Simulation summary

Calculations on a (103)-oriented tetragonal Rh$_{2}$RuO$_{6}$ surface [P4$_{2}$/mnm, #136] with r2SCAN yield a work function of 5.60 eV.

With PBEsol, we obtain for the (211) surface of ScV4Pt5 [P4/m] a work function of 4.67 eV.

Calculations on a (10$\bar{1}$0)-oriented hexagonal Mg$_{19}$SbCN$_{9}$S$_{2}$ surface [P6$_{3}$/mmc, #194] with r2SCAN yield a work function of 3.47 eV.

Calculations on a (0001)-oriented rhombohedral Hf$_{3}$Ta$_{3}$Bi$_{2}$ surface [R32, #155] with r2SCAN yield a work function of 3.79 eV.

With r2SCAN, we obtain for a (11$\bar{2}$0)-oriented rhombohedral Li$_{2}$Zr$_{2}$IrPtAlSn surface [R3m, #160] a work function of 3.25 eV.

With r2SCAN+rVV10, we obtain for the (20-1) surface of Nb2VTe4 [P21/m] a work function of 4.83 eV.

Calculations on the (10-13) surface of FrHgSb [P63/mmc] with r2SCAN+rVV10 yield a work function of 3.34 eV.

With r2SCAN, we obtain for the (10-10) surface of Fe3Sb [P63/mmc] a work function of 4.52 eV.

Calculations on a (10$\bar{1}$0)-oriented NiAs-type RhBi surface with r2SCAN yield a work function of 4.37 eV.

Calculations on a (201)-oriented tetragonal Mo$_{3}$Mn surface [P4/mmm, #123] with r2SCAN yield a work function of 4.01 eV.

With r2SCAN, we obtain for a (311)-oriented cubic titanium monohydride surface [Fm$\bar{3}$m, #225] a work function of 3.92 eV.

With r2SCAN, we obtain for a (110)-oriented A15 Nb$_{3}$Te surface a work function of 3.91 eV.

Calculations on a (130)-oriented tetragonal Ti$_{5}$N$_{4}$ surface [I4/m, #87] with r2SCAN yield a work function of 2.98 eV.

Calculations on the (0001) surface of Ca5Sb3 [P63/mcm] with r2SCAN+rVV10 yield a work function of 2.27 eV.

Calculations on a (10$\bar{1}$7)-oriented rhombohedral Mn$_{3}$Fe surface [R$\bar{3}$m, #166] with r2SCAN yield a work function of 4.26 eV.

With r2SCAN+rVV10, we obtain for a (111)-oriented hexagonal vanadium arsenide surface [P6$_{3}$/mmc, #194] a work function of 4.82 eV.

Calculations on the (100) surface of MnFe2Pd [Immm] with r2SCAN yield a work function of 3.88 eV.

Calculations on a (010)-oriented orthorhombic UTi surface [Pmma, #51] with PBEsol yield a work function of 3.50 eV.

Calculations on the (102) surface of C11b NbSi2 [I4/mmm] with r2SCAN yield a work function of 4.57 eV. In the lab, NbSi2 (P6222) shows a work function of 4.34 eV.

Calculations on a (10$\bar{1}$0)-oriented hexagonal U$_{2}$IrZn$_{3}$ surface [P6$_{3}$/mmc, #194] with r2SCAN yield a work function of 3.06 eV.

With r2SCAN, we obtain for a (105)-oriented tetragonal PbZr$_{2}$O$_{2}$ surface [I4/mmm, #139] a work function of 4.11 eV.

With r2SCAN, we obtain for a (111)-oriented tetragonal Mn$_{2}$IrPt surface [P4/mmm, #123] a work function of 4.86 eV.

Calculations on a (311)-oriented cubic Laves phase ScFe$_{2}$ surface with r2SCAN yield a work function of 3.68 eV.

With r2SCAN, we obtain for a (111)-oriented triclinic Y$_{9}$Fe$_{4}$Ni$_{2}$ surface [P$\bar{1}$, #2] a work function of 3.19 eV.

With r2SCAN, we obtain for the (111) surface of Au2Ga3Al [Pn-3m] a work function of 4.44 eV.

With r2SCAN, we obtain for a (11$\bar{2}$0)-oriented trigonal MnIr$_{3}$Ga$_{2}$ surface [P$\bar{3}$m1, #164] a work function of 5.01 eV.

With r2SCAN, we obtain for a (100)-oriented B19 WIr surface [Pmma, #51] a work function of 4.99 eV.

Calculations on a (11$\bar{1}$)-oriented monoclinic V$_{2}$PdAu$_{2}$ surface [C2/m, #12] with r2SCAN yield a work function of 3.75 eV.

With r2SCAN, we obtain for a (001)-oriented orthorhombic chromium disilicide surface [Fddd, #70] (without spin polarization) a work function of 4.14 eV. In experiments on CrSi2 (P6222), the work function is 3.7 eV.

Calculations on a (10$\bar{1}$)-oriented monoclinic HfTi$_{4}$N surface [C2/c, #15] with r2SCAN yield a work function of 3.47 eV.

Calculations on the (001) surface of KTi22N22 [P4/mmm] (another cut) with r2SCAN yield a work function of 2.39 eV.

Calculations on a (201)-oriented orthorhombic Sc$_{3}$HfH$_{8}$ surface [Cmmm, #65] with r2SCAN yield a work function of 3.13 eV.